compound	space group	method	result
AcLiSbH	P3m1, No. 156	r2SCAN shifted to the HSE06 gap	long-wavelength refractive index 3.11; optical dielectric constant 9.70; index of refraction at 589 nm 3.73; zero-frequency electronic birefringence Δn(0) 0.108; double refraction for 589 nm light 0.167; E$_{onset}$ (direct absorption, α = 1/μm) 2.52 eV
WCr$_3$Li$_2$O$_8$	Cc, No. 9	r2SCAN+U shifted to the HSE06 gap	long-wavelength refractive index 2.29; optical dielectric constant 5.22; index of refraction at 589 nm 2.41; zero-frequency electronic birefringence Δn(0) 0.037; double refraction for 589 nm light 0.047; E$_{onset}$ (direct absorption, α = 1/μm) 1.72 eV
Ac$_3$PmRb$_4$O$_8$	R$\bar{3}$m, No. 166	r2SCAN shifted to the HSE06 gap	long-wavelength refractive index 1.85; optical dielectric constant 3.41; index of refraction at 589 nm 1.88; zero-frequency electronic birefringence Δn(0) 0.069; double refraction for 589 nm light 0.077; Abbe coefficient 35
Cd$_2$P$_3$I	C2/c, No. 15	r2SCAN shifted to the HSE06 gap	long-wavelength refractive index 2.96; optical dielectric constant 8.77; index of refraction at 589 nm 3.40; zero-frequency electronic birefringence Δn(0) 0.047; double refraction for 589 nm light 0.092; E$_{onset}$ (direct absorption, α = 1/μm) 2.35 eV
AgCuBa$_2$As$_2$	P$\bar{6}$m2, No. 187	r2SCAN+rVV10 shifted to the HSE06 gap	long-wavelength refractive index 3.36; optical dielectric constant 11.3; index of refraction at 589 nm 4.14; zero-frequency electronic birefringence Δn(0) 0.660; double refraction for 589 nm light 0.859; E$_{onset}$ (direct absorption, α = 1/μm) 0.84 eV
RbSe$_2$IO$_8$	C2/m, No. 12	r2SCAN shifted to the HSE06 gap	long-wavelength refractive index 1.88; optical dielectric constant 3.55; index of refraction at 589 nm 1.94; zero-frequency electronic birefringence Δn(0) 0.298; double refraction for 589 nm light 0.339; Abbe coefficient 21
CeRbS$_2$	R$\bar{3}$m, No. 166	r2SCAN+rVV10 shifted to the HSE06 gap	long-wavelength refractive index 2.00; optical dielectric constant 3.99; index of refraction at 589 nm 2.06; zero-frequency electronic birefringence Δn(0) 0.097; double refraction for 589 nm light 0.116; Abbe coefficient 20
Cs$_2$H$_3$AsSeO$_8$	P$\bar{1}$, No. 2	r2SCAN shifted to the HSE06 gap	long-wavelength refractive index 1.58; optical dielectric constant 2.49; index of refraction at 589 nm 1.59; zero-frequency electronic birefringence Δn(0) 0.042; double refraction for 589 nm light 0.044; Abbe coefficient 60
SnCdAg$_2$Se$_3$S	Cm, No. 8	r2SCAN+rVV10 shifted to the HSE06 gap	long-wavelength refractive index 2.79; optical dielectric constant 7.80; index of refraction at 589 nm 2.90; zero-frequency electronic birefringence Δn(0) 0.087; double refraction for 589 nm light 0.260; E$_{onset}$ (direct absorption, α = 1/μm) 0.87 eV
GdAgRb$_2$F$_6$	Fm$\bar{3}$m, No. 225	r2SCAN shifted to the HSE06 gap	long-wavelength refractive index 1.49; optical dielectric constant 2.22; index of refraction at 589 nm 1.50; Abbe coefficient 71; E$_{onset}$ (direct absorption, α = 1/μm) 5.84 eV; theoretical excess of the optical onset over the energy gap 1.32 eV
C$_9$H$_{14}$Br$_5$Cu$_2$N	P$\bar{1}$, No. 2	r2SCAN+rVV10 shifted to the HSE06 gap	long-wavelength refractive index 1.98; optical dielectric constant 3.92; index of refraction at 589 nm 1.63; zero-frequency electronic birefringence Δn(0) 0.569; double refraction for 589 nm light 1.178; E$_{onset}$ (direct absorption, α = 1/μm) 1.99 eV
PbAsO$_2$F	Cmcm, No. 63	r2SCAN shifted to the HSE06 gap	long-wavelength refractive index 2.13; optical dielectric constant 4.52; index of refraction at 589 nm 2.20; zero-frequency electronic birefringence Δn(0) 0.047; double refraction for 589 nm light 0.083; Abbe coefficient 21
Zr$_6$FeBr$_{14}$	Cmce, No. 64	r2SCAN+rVV10 shifted to the HSE06 gap	long-wavelength refractive index 2.37; optical dielectric constant 5.60; index of refraction at 589 nm 2.71; zero-frequency electronic birefringence Δn(0) 0.027; double refraction for 589 nm light 0.063; E$_{onset}$ (direct absorption, α = 1/μm) 2.22 eV
BaPtAs$_2$O$_8$	P$\bar{3}$, No. 147	r2SCAN shifted to the HSE06 gap	long-wavelength refractive index 1.96; optical dielectric constant 3.82; index of refraction at 589 nm 2.00; zero-frequency electronic birefringence Δn(0) 0.019; double refraction for 589 nm light 0.020; Abbe coefficient 29
LuRbP$_2$S$_6$	P$\bar{1}$, No. 2	r2SCAN shifted to the HSE06 gap	long-wavelength refractive index 2.22; optical dielectric constant 4.95; index of refraction at 589 nm 2.32; zero-frequency electronic birefringence Δn(0) 0.216; double refraction for 589 nm light 0.244; Abbe coefficient 18
Nb$_2$SrBa$_3$O$_9$	P6$_3$/m, No. 176	r2SCAN shifted to the HSE06 gap	long-wavelength refractive index 1.96; optical dielectric constant 3.85; index of refraction at 589 nm 2.00; zero-frequency electronic birefringence Δn(0) 0.072; double refraction for 589 nm light 0.078; Abbe coefficient 35
C$_9$H$_{11}$Cl$_2$NO$_2$	C2/m, No. 12	r2SCAN+rVV10 shifted to the HSE06 gap	long-wavelength refractive index 1.67; optical dielectric constant 2.80; index of refraction at 589 nm 1.69; zero-frequency electronic birefringence Δn(0) 0.150; double refraction for 589 nm light 0.160; Abbe coefficient 59
K$_4$RbCs$_3$Cl$_8$	R$\bar{3}$m, No. 166	r2SCAN+rVV10 shifted to the HSE06 gap	long-wavelength refractive index 1.56; optical dielectric constant 2.45; index of refraction at 589 nm 1.58; zero-frequency electronic birefringence Δn(0) 0.002; double refraction for 589 nm light 0.003; Abbe coefficient 50
olivine-type Mg$_2$SiS$_4$	-	r2SCAN shifted to the HSE06 gap	long-wavelength refractive index 2.18; optical dielectric constant 4.74; index of refraction at 589 nm 2.25; zero-frequency electronic birefringence Δn(0) 0.063; double refraction for 589 nm light 0.070; Abbe coefficient 25
TaTlK$_2$O$_4$	Fmm2, No. 42	r2SCAN shifted to the HSE06 gap	long-wavelength refractive index 1.81; optical dielectric constant 3.26; index of refraction at 589 nm 1.85; zero-frequency electronic birefringence Δn(0) 0.078; double refraction for 589 nm light 0.092; Abbe coefficient 24
Cs$_5$AtCl$_4$	I4/m, No. 87	r2SCAN+rVV10 shifted to the HSE06 gap	long-wavelength refractive index 1.63; optical dielectric constant 2.66; index of refraction at 589 nm 1.66; zero-frequency electronic birefringence Δn(0) 0.002; double refraction for 589 nm light 0.002; Abbe coefficient 35
PuLiBr$_5$	C2/c, No. 15	r2SCAN+rVV10 shifted to the HSE06 gap	long-wavelength refractive index 1.99; optical dielectric constant 3.95; index of refraction at 589 nm 2.30; zero-frequency electronic birefringence Δn(0) 0.106; double refraction for 589 nm light 0.227; E$_{onset}$ (direct absorption, α = 1/μm) 1.97 eV
Ba2GdUO6	Fm-3m	r2SCAN+U shifted to the HSE06 gap	long-wavelength refractive index 2.00; optical dielectric constant 3.99; index of refraction at 589 nm 2.04; Abbe coefficient 35; E$_{onset}$ (direct absorption, α = 1/μm) 5.32 eV; theoretical excess of the optical onset over the energy gap 1.41 eV
AgCaTeF	P4/nmm, No. 129	r2SCAN shifted to the HSE06 gap	long-wavelength refractive index 2.55; optical dielectric constant 6.49; index of refraction at 589 nm 2.81; zero-frequency electronic birefringence Δn(0) 0.033; double refraction for 589 nm light 0.055; E$_{onset}$ (direct absorption, α = 1/μm) 2.22 eV
C$_9$H$_8$O$_4$	P$\bar{1}$, No. 2	r2SCAN+rVV10 shifted to the HSE06 gap	long-wavelength refractive index 1.68; optical dielectric constant 2.81; index of refraction at 589 nm 1.71; zero-frequency electronic birefringence Δn(0) 0.137; double refraction for 589 nm light 0.162; Abbe coefficient 30
UAg$_2$CeO$_2$Te$_2$	P4mm, No. 99	r2SCAN shifted to the HSE06 gap	long-wavelength refractive index 3.22; optical dielectric constant 10.4; index of refraction at 589 nm 2.75; zero-frequency electronic birefringence Δn(0) 0.313; double refraction for 589 nm light 0.244; E$_{onset}$ (direct absorption, α = 1/μm) 0.96 eV
Cs2SiSe3	C2/m	r2SCAN+rVV10 shifted to the HSE06 gap	long-wavelength refractive index 2.02; optical dielectric constant 4.07; index of refraction at 589 nm 2.10; zero-frequency electronic birefringence Δn(0) 0.124; double refraction for 589 nm light 0.151; Abbe coefficient 17
CuCs$_2$F$_4$	Cmce, No. 64	r2SCAN shifted to the HSE06 gap	long-wavelength refractive index 1.52; optical dielectric constant 2.31; index of refraction at 589 nm 1.53; zero-frequency electronic birefringence Δn(0) 0.007; double refraction for 589 nm light 0.010; Abbe coefficient 63
ZrAgTlF$_6$	P312, No. 149	r2SCAN shifted to the HSE06 gap	long-wavelength refractive index 1.55; optical dielectric constant 2.41; index of refraction at 589 nm 1.57; zero-frequency electronic birefringence Δn(0) 0.014; double refraction for 589 nm light 0.014; Abbe coefficient 51
Au$_3$Rb$_2$FrP$_2$	R$\bar{3}$m, No. 166	r2SCAN+rVV10 shifted to the HSE06 gap	long-wavelength refractive index 2.72; optical dielectric constant 7.42; index of refraction at 589 nm 3.32; zero-frequency electronic birefringence Δn(0) 0.209; double refraction for 589 nm light 0.567; E$_{onset}$ (direct absorption, α = 1/μm) 2.13 eV
TaUCaO$_6$	P$\bar{3}$1c, No. 163	r2SCAN+U shifted to the HSE06 gap	long-wavelength refractive index 2.00; optical dielectric constant 4.01; index of refraction at 589 nm 2.05; zero-frequency electronic birefringence Δn(0) 0.211; double refraction for 589 nm light 0.231; Abbe coefficient 32
HgRb$_2$Te$_2$	Ibam, No. 72	r2SCAN+rVV10 shifted to the HSE06 gap	long-wavelength refractive index 2.33; optical dielectric constant 5.42; index of refraction at 589 nm 2.65; zero-frequency electronic birefringence Δn(0) 0.160; double refraction for 589 nm light 0.186; E$_{onset}$ (direct absorption, α = 1/μm) 2.35 eV